Calculated properties

* Ga3PAs2 (space group I-4m2, no. 119): DFT (PBE) ρ 4.752 g/cm³, average nearest-neighbor distance 2.443 angstrom, cell length a 4.008 angstrom, c-axis length 16.96 angstrom, ⟨dNN⟩ (Ga site, 4-fold coordination) 2.453 angstrom
* Sn2GeSiN4 (space group Pmc21): optB88-vdW (remark: doubtful: it includes the strain energy of another functional's geometry) ΔHf -0.23 eV per atom
* Mg2MoC2F (space group P-6m2, no. 187), in the Mg2MoN2F lattice: DFT (r2SCAN) near-Fermi-level density of states (DOS, window half-width ≈ 0.2 eV) 0.450 states/eV per atom
* TiW2HfSi4 (space group Pmm2, no. 25), +1.2% equibiaxial strain in (001): DFT-LDA distance from Hf to its farthest first-shell neighbor 3.004 angstrom, out-of-plane strain ε⊥ for the (001) orientation -1.065 %
* Fe2Pt2PdNi (space group Cm, no. 8), uniaxial strain ∥ [100]: +3.6%: EAM (force field) E_strained − E_unstrained 4.940 meV/atom, longitudinal stress in uniaxial tension (+) or compression (−) 3.687 GPa
* VMnFe4 (space group P63mc): DFT (PBE) (remark: doubtful) magnetic moment per atom 1.28 μB/atom
* MoB (space group I41/amd), -3.6% biaxial strain in the (110) plane, other dimensions held: PET-OMAD-S (machine-learned potential) E_strained − E_unstrained 64.52 meV/atom, half-trace of the in-plane stress tensor (compression negative) -31.54 GPa
* RuCo (space group R-3m, no. 166): DFT (PBE) (remark: not the ground state) V/N 12.4 Å3/atom